Simulation summary

formula & case & method & remark & total magnetization of the cell [μ_B] & maximum spin magnetic moment on a single atom [μ_B] \\
\hline
S1 Se1 Sn1 Zn1 & Br_Se center in a sheet, 11.1% Br doping & DFT (PBEsol) & doubtful & 0.500 & 0.026 \\
fluorite PuO2 & P_O center, 12.5% P doping & WC & - & 15 & 3.839 \\